Computed values

LiAlO2 (C2/c), interstitial H by r2SCAN => binding energy (BE) of one additional H atom -3.69 eV, V(host + one H atom) − V(host) 15.6 Å^3, net cell magnetic moment change ΔM for one added H atom 1 μB